DFT results

| Compound | Symmetry | System | Method | Remark | Net spin moment of the cell [μB] | Largest spin moment on one atom [μB] |
|---|---|---|---|---|---|---|
| W2MoS6 | - | neutral W vacancy (site 1 of 2) in a sheet, 27-atom cell | revPBE | doubtful: the moment doesn't fit the electron count, so bands are partly filled on this k-mesh | 1.781 | 0.219 |
| trigonal PtZrS₄ | P3m1 | niobium replacing zirconium, substitution level 1/4 | r²SCANh | doubtful | 0.500 | 0.276 |
| CrAl3O6 | R3 | neutral Al vacancy (site 1 of 3), 40-atom cell | GGA-PBE | - | 9 | 2.244 |
| sinoite (disilicon dinitride oxide) | - | neutral interstitial copper atom, simulation box of 30 atoms | WC | - | 0.954 | 0.364 |